DFT results

compound & space group & case & functional & calculated electronic band gap [eV] \\
\hline
KLaO$_{2}$ & #166 & (10$\bar{1}$0) in-plane biaxial strain of +3.6%, no out-of-plane cell relaxation & DFT-LDA & 3.6 \\